With BEEF-vdW, we obtain for orthorhombic InAlCu8La2 (#71) (remark: doubtful: it includes the strain energy of another functional's geometry) an energy of mixing from LaCu4In and LaCu4Al in the Cmmm structure of 4.605 meV/atom.